DFT results

PBE+D3(BJ) predicts that the magnesium zinc chloride Mg2ZnCl6 (C2/m, monoclinic) (biaxial ε∥ = +1%, (100) plane) has a lattice parameter a of 6.202 angstrom, a cell length b of 10.88 angstrom, a c of 6.265 angstrom, a mass density of 2.728 g/cc, a mean nearest-neighbor separation of 2.482 angstrom and a minimum first-shell coordination distance d_min of Mg of 2.493 angstrom.
DFT (PBEsol) gives the indium gallium arsenide In2GaAs3 (P3m1, trigonal) a lattice parameter a of 4.195 angstrom, a c of 20.78 angstrom, a mass density of 5.497 g/cc and a mean nearest-neighbor separation of 2.553 angstrom.
PBE+D3(BJ) predicts that WMoSe3Te (P3m1, trigonal) has a lattice parameter a of 3.333 angstrom, a c of 26.00 angstrom, a mass density of 8.556 g/cc and a mean nearest-neighbor separation of 2.567 angstrom.
DFT (PBE) predicts that Mg2CdPAs (P3m1, trigonal) has a lattice parameter a of 4.246 angstrom, a c of 6.799 angstrom, a mass density of 4.176 g/cc, a mean nearest-neighbor separation of 2.685 angstrom, a minimum first-shell coordination distance d_min of Cd of 2.683 angstrom and a first-shell Cd bond distance (max.) of 2.696 angstrom.
DFT (PBE) predicts that Ge2SiN4 (R3m) (+0.75% biaxial strain in the (0001) plane) has a lattice parameter a of 5.800 angstrom, a c of 14.06 angstrom, a mass density of 5.580 g/cc, a mean nearest-neighbor separation of 1.889 angstrom, a minimum first-shell coordination distance d_min of Si of 1.801 angstrom and a first-shell Si bond distance (max.) of 1.964 angstrom.
r2SCAN meta-GGA predicts that the cobalt nickel germanide Co4NiGe (P-6m2, hexagonal) (under an applied pressure of 2.5 GPa) has a lattice parameter a of 3.972 angstrom, a c of 4.895 angstrom, a mass density of 9.114 g/cc, a mean nearest-neighbor separation of 2.318 angstrom, a minimum first-shell coordination distance d_min of Co of 2.293 angstrom and a first-shell Co bond distance (max.) of 2.618 angstrom.
DFT (PBEsol) predicts that Hf7V intermetallic (P-6m2, hexagonal) (biaxial ε∥ = +1%, (0001) plane) (remark: doubtful) has a lattice parameter a of 3.174 angstrom, a c of 19.22 angstrom, a mass density of 12.87 g/cc, a mean nearest-neighbor separation of 2.975 angstrom, a minimum first-shell coordination distance d_min of V of 2.788 angstrom and a first-shell V bond distance (max.) of 3.174 angstrom.
DFT (PBEsol) gives the scandium vanadium gallium arsenide ScVGaAs (Pmn2_1, orthorhombic) (under an applied pressure of 4 GPa) a lattice parameter a of 3.690 angstrom, a cell length b of 6.632 angstrom, a c of 5.110 angstrom, a mass density of 6.388 g/cc, a mean nearest-neighbor separation of 2.532 angstrom and a minimum first-shell coordination distance d_min of As of 2.529 angstrom.
DFT (PBE) gives the lutetium nickel iron oxide LuNiFeO4 (R3m, rhombohedral) a lattice parameter a of 3.419 angstrom, a c of 24.50 angstrom, a mass density of 7.101 g/cc, a mean nearest-neighbor separation of 1.965 angstrom, a minimum first-shell coordination distance d_min of Ni of 1.968 angstrom and a first-shell Ni bond distance (max.) of 2.204 angstrom.
DFT (PBEsol) predicts that the hafnium titanium vanadium oxide Hf2TiVO8 (C2/m, monoclinic) (biaxial ε∥ = -2.4%, (001) plane) has a lattice parameter a of 9.110 angstrom, a cell length b of 6.023 angstrom, a c of 4.807 angstrom, a mass density of 7.351 g/cc, a mean nearest-neighbor separation of 1.951 angstrom and a minimum first-shell coordination distance d_min of O of 1.916 angstrom.
Experiment gives unstrained La2O2Se (hexagonal La2O3 type, P-3m1) a = 4.07, c = 7.124 Å. DFT (PBEsol) gives La2O2Se (P-3m1, trigonal) (+2% uniaxial deformation along [0001]) a lattice parameter a of 4.028 angstrom, a c of 7.239 angstrom, a mass density of 6.348 g/cc, a mean nearest-neighbor separation of 2.554 angstrom, a minimum first-shell coordination distance d_min of O of 2.411 angstrom and a first-shell O bond distance (max.) of 2.426 angstrom.
DFT (PBE) gives AlBP2 (Pm) (+0.5% uniaxial strain along [001]) a lattice parameter a of 6.202 angstrom, a cell length b of 3.526 angstrom, a c of 8.891 angstrom, a mass density of 2.556 g/cc, a mean nearest-neighbor separation of 2.088 angstrom and a minimum first-shell coordination distance d_min of B of 1.969 angstrom.
r2SCAN meta-GGA gives the titanium tantalum vanadium silicide TiTaVSi6 (P2, monoclinic) (biaxial ε∥ = -1%, (100) plane) a lattice parameter a of 4.664 angstrom, a cell length b of 6.413 angstrom, a c of 4.641 angstrom, a mass density of 6.152 g/cc, a mean nearest-neighbor separation of 2.493 angstrom and a minimum first-shell coordination distance d_min of Si of 2.461 angstrom.
DFT (PBE) gives the gallium aluminum antimonide GaAlSb2 (P3m1, trigonal) a lattice parameter a of 4.388 angstrom, a c of 7.229 angstrom, a mass density of 4.686 g/cc and a mean nearest-neighbor separation of 2.692 angstrom.
DFT (PBEsol) predicts that Ta2W (Fmmm) (+0.75% uniaxial strain along [100]) has a lattice parameter a of 3.245 angstrom, a cell length b of 4.602 angstrom, a c of 13.59 angstrom, a mass density of 17.86 g/cc, a mean nearest-neighbor separation of 2.753 angstrom and a minimum first-shell coordination distance d_min of W of 2.753 angstrom.
DFT (PBE) predicts that the niobium selenide Nb2Se5 (I4/mmm, tetragonal) (under an applied pressure of 2 GPa) has a lattice parameter a of 6.821 angstrom, a c of 11.47 angstrom, a mass density of 3.614 g/cc, a mean nearest-neighbor separation of 2.421 angstrom, a minimum first-shell coordination distance d_min of Se of 2.364 angstrom and a first-shell Se bond distance (max.) of 2.464 angstrom.
DFT (PBE) predicts that InGa2PAs2 (P3m1, trigonal) has a lattice parameter a of 4.108 angstrom, a c of 10.13 angstrom, a mass density of 4.882 g/cc and a mean nearest-neighbor separation of 2.474 angstrom.
DFT (PBEsol) gives the strontium zirconium hafnium oxide Sr3ZrHf2O9 (P4/mmm, tetragonal) a lattice parameter a of 4.114 angstrom, a c of 12.34 angstrom, a mass density of 6.798 g/cc, a mean nearest-neighbor separation of 2.225 angstrom, a minimum first-shell coordination distance d_min of O of 2.051 angstrom and a first-shell O bond distance (max.) of 2.068 angstrom.
DFT (PBE) gives the lithium tantalum niobium oxide Li2TaNbO6 (R3, rhombohedral) a lattice parameter a of 5.184 angstrom, a c of 13.95 angstrom, a mass density of 5.888 g/cc, a mean nearest-neighbor separation of 1.936 angstrom, a minimum first-shell coordination distance d_min of O of 1.900 angstrom and a first-shell O bond distance (max.) of 2.302 angstrom.
DFT (PBEsol) gives CoAuCu2Sn4 intermetallic (P2/m, monoclinic) (biaxial ε∥ = -2%, (001) plane) a lattice parameter a of 5.072 angstrom, a cell length b of 4.007 angstrom, a c of 7.259 angstrom, a mass density of 9.653 g/cc, a mean nearest-neighbor separation of 2.577 angstrom and a minimum first-shell coordination distance d_min of Au of 2.536 angstrom.
DFT (PBE) gives TiPt3Si4 (Pm) (-1.5% biaxial strain in the (001) plane) a lattice parameter a of 5.502 angstrom, a cell length b of 3.521 angstrom, a c of 6.322 angstrom, a mass density of 10.11 g/cc, a mean nearest-neighbor separation of 2.458 angstrom and a minimum first-shell coordination distance d_min of Pt of 2.414 angstrom.
r2SCAN+D3(BJ) predicts that the cadmium tin oxide CdSnO2 (P4mm, tetragonal) (under an applied pressure of 2 GPa) has a lattice parameter a of 3.861 angstrom, a c of 4.259 angstrom, a mass density of 6.883 g/cc, a mean nearest-neighbor separation of 2.175 angstrom, a minimum first-shell coordination distance d_min of Sn of 2.155 angstrom and a first-shell Sn bond distance (max.) of 2.155 angstrom.
DFT (PBE) gives the titanium tantalum silicide TiTaSi2 (R-3m, rhombohedral) (biaxial ε∥ = -1%, (0001) plane) a lattice parameter a of 3.566 angstrom, a c of 18.15 angstrom, a mass density of 7.102 g/cc, a mean nearest-neighbor separation of 2.545 angstrom, a minimum first-shell coordination distance d_min of Ta of 2.575 angstrom and a first-shell Ta bond distance (max.) of 2.575 angstrom.
DFT (PBEsol) gives TaOTe (Pmn21) a lattice parameter a of 3.547 angstrom, a cell length b of 5.336 angstrom, a c of 5.592 angstrom, a mass density of 10.18 g/cc and a mean nearest-neighbor separation of 2.292 angstrom.
r2SCAN meta-GGA gives CdMgC2S6 (R-3) a lattice parameter a of 5.940 angstrom, a c of 18.88 angstrom, a mass density of 3.049 g/cc, a mean nearest-neighbor separation of 1.893 angstrom, a minimum first-shell coordination distance d_min of Mg of 2.589 angstrom and a first-shell Mg bond distance (max.) of 2.589 angstrom.
DFT (PBEsol) predicts that Sn2Ge5C (P3m1, trigonal) has a lattice parameter a of 3.968 angstrom, a c of 13.34 angstrom, a mass density of 5.593 g/cc and a mean nearest-neighbor separation of 2.379 angstrom.
DFT (PBEsol) gives the niobium vanadium nitride Nb4VN5 (I4/mmm, tetragonal) a lattice parameter a of 3.056 angstrom, a c of 21.79 angstrom, a mass density of 8.042 g/cc, a mean nearest-neighbor separation of 2.125 angstrom, a minimum first-shell coordination distance d_min of Nb of 2.166 angstrom and a first-shell Nb bond distance (max.) of 2.283 angstrom.
As measured, unstrained Bi2Te2S (tetradymite, R-3m) has a = 4.238, c = 29.589 Å and a density of 7.3 g/cm³. PBE+D3(BJ) gives Bi2Te2S (R-3m) (+3.6% biaxial strain in the (0001) plane) a lattice parameter a of 4.400 angstrom, a c of 28.15 angstrom, a mass density of 7.444 g/cc, a mean nearest-neighbor separation of 3.042 angstrom, a minimum first-shell coordination distance d_min of Te of 3.068 angstrom and a first-shell Te bond distance (max.) of 3.068 angstrom.
PBE+U predicts that Rb6NiO4 (P63mc) has a lattice parameter a of 9.067 angstrom and a c of 6.943 angstrom.
Experimentally, unstrained HgBa2CuO4 (P4/mmm) has a = 3.878, c = 9.507 Å. DFT-LDA gives the mercury barium copper oxide HgBa2CuO4 (P4/mmm, tetragonal) (biaxial ε∥ = -1.5%, (001) plane) a lattice parameter a of 3.745 angstrom, a c of 9.527 angstrom, a mass density of 7.490 g/cc, a mean nearest-neighbor separation of 2.100 angstrom, a minimum first-shell coordination distance d_min of O of 1.873 angstrom and a first-shell O bond distance (max.) of 1.954 angstrom.
DFT (PBE) predicts that Ga3AlN4 (Pm) (-3% biaxial strain in the (001) plane) has a lattice parameter a of 5.038 angstrom, a cell length b of 3.099 angstrom, a c of 5.638 angstrom, a mass density of 5.511 g/cc, a mean nearest-neighbor separation of 1.909 angstrom and a minimum first-shell coordination distance d_min of Al of 1.876 angstrom.
DFT (PBE) predicts that V2TaNbO8 (C222) (-3% biaxial strain in the (001) plane) has a lattice parameter a of 5.343 angstrom, a cell length b of 9.542 angstrom, a c of 5.686 angstrom, a mass density of 5.771 g/cc, a mean nearest-neighbor separation of 1.983 angstrom and a minimum first-shell coordination distance d_min of O of 1.978 angstrom.